Al3Ba4Ge5 (P-6m2, no. 187), (10-14) surface plane, AlGe3-terminated, with 4 Ba beneath by r2SCAN → work function 3.27 eV
MgO, V_O-Ga_Mg complex by r2SCAN → E_b for Ga_Mg (q = +1) + V_O (q = +2) → (Ga_Mg-V_O) (q = +3) (positive means attraction) -0.74 eV, E_b for Ga_Mg (q = +1) + V_O (q = +1) → (Ga_Mg-V_O) (q = +2) (positive means attraction) -0.26 eV, E_b for Ga_Mg (q = +1) + V_O (q = 0) → (Ga_Mg-V_O) (q = +1) (positive means attraction) 0.90 eV, E_b for Ga_Mg (q = 0) + V_O (q = 0) → (Ga_Mg-V_O) (q = 0) (positive means attraction) 1.31 eV, E_b for Ga_Mg (q = -1) + V_O (q = 0) → (Ga_Mg-V_O) (q = -1) (positive means attraction) 0.87 eV
RhGaO3 (R-3, no. 148), (10-14) surface plane, O-terminated, with 2 O beneath by r2SCAN → E_SS − E_V (filled surface states) 1.02 eV, depth of empty surface states below the conduction band minimum 0.56 eV, direction-averaged surface stress (tensile positive) 2.2 N/m
Al5V2Ge5 (Cmcm, no. 63), (001) surface plane, Al-terminated, with Ge beneath by r2SCAN → surface formation energy 1.09 J m⁻²
Dy3AgGeS7 (P63), Fe on Dy's site by HSE06 (remark: 4f levels left out) → transition level (+2/0) above E_v 0.34 eV, transition level (+2/0) below E_c 2.59 eV, acceptor level (0/-1) above E_v 0.50 eV, acceptor level (0/-1) below E_c 2.43 eV, double acceptor level (-1/-2) above E_v 2.77 eV, double acceptor level (-1/-2) below E_c 0.16 eV
β-CaB4O7, Si_B, site 4b, x/a = 0.12, y/b = 0.67, z/c = 0.49 by DD-RSH-CAM → transition level (+1/-1) above E_v 7.47 eV, transition level (+1/-1) below E_c 3.56 eV, transition level (-1/-3) above E_v 8.82 eV, transition level (-1/-3) below E_c 2.22 eV
Sr3Fe2O5 (Immm), (001) surface, ending in O over Sr by r²SCAN+U → E_SS − E_V (filled surface states) 0.10 eV, direction-averaged surface stress (tensile positive) 1.8 N/m
RhLaSi3 (I4mm, no. 107), (100) surface plane, RhLaSi3-terminated, with RhLaSi3 beneath by r2SCAN → surface formation energy 1.20 J m⁻²